DFT results

Sc4PAs3 [Cmmm], -1.5% uniaxial strain along [010] | r2SCAN-L | density of states within about 0.2 eV of the Fermi energy: 0.116 states/eV per atom
tetragonal VAu₄ [I4/mmm], -3% biaxial strain in the (001) plane | rSCAN | density of states within about 0.2 eV of the Fermi energy: 0.580 states/eV per atom
NbPd2 [Immm], -1% biaxial strain in the (100) plane | DFT-LDA | density of states within about 0.2 eV of the Fermi energy: 0.626 states/eV per atom | avg. Fermi velocity vF: 5.227 10⁵ m/s
orthorhombic Sr₂Au₂ZnSi₅ [Amm2], +1% uniaxial strain along [100], other dimensions held | DFT-LDA | density of states within about 0.2 eV of the Fermi energy: 0.356 states/eV per atom | E_strain: 0.661 meV/atom | uniaxial stress (tension positive): 1.169 GPa
tetragonal MgWRu₂ [P4/mmm] | optB88-vdW | density of states within about 0.2 eV of the Fermi energy: 0.404 states/eV per atom | avg. Fermi velocity vF: 4.032 10⁵ m/s
trigonal SrIr₂O₆ [P-31m], +5.4% shear strain between [11-20] and [1-100] | DFT (PBEsol) | density of states within about 0.2 eV of the Fermi energy: 0.897 states/eV per atom | maximum site-projected spin moment: 0.000 μ_B | E_strain: 4.456 meV/atom | shear stress: 1.941 GPa | spin polarization near EF: 2.22 %
orthorhombic WTaNbMo₃ [Cmm2] | r2SCAN+rVV10 | density of states within about 0.2 eV of the Fermi energy: 0.496 states/eV per atom | polarization-averaged intraband plasma energy: 7.035 eV | direction-averaged ρλ: 8.493 10⁻¹⁶ Ω m²
orthorhombic Zn₃SnS₂Se₂ [Cmmm] | DFT (PBEsol) | density of states within about 0.2 eV of the Fermi energy: 0.165 states/eV per atom | G_VRH: 35.95 GPa | Young's modulus (Voigt–Reuss–Hill average): 93.62 GPa | Poisson's ratio (Voigt–Reuss–Hill average): 0.302 | aggregate compressional wave velocity VP: 4.636 km/s | polycrystalline transverse sound velocity: 2.470 km/s
tetragonal CaZnGa₂Al [I-4m2] | r2SCAN+SOC | density of states within about 0.2 eV of the Fermi energy: 0.190 states/eV per atom
cubic HfScTa₄ [F-43m] | r2SCAN meta-GGA | density of states within about 0.2 eV of the Fermi energy: 2.178 states/eV per atom | polarization-averaged intraband plasma energy: 4.213 eV | direction-averaged ρλ: 7.321 10⁻¹⁶ Ω m²
Mg2ZrTaN4 [P2/m] | vdW-DF-cx | density of states within about 0.2 eV of the Fermi energy: 0.205 states/eV per atom
rhombohedral molybdenum(IV) selenide [R-3m] | r2SCAN+rVV10 | density of states within about 0.2 eV of the Fermi energy: 0.308 states/eV per atom | avg. Fermi velocity vF: 3.796 10⁵ m/s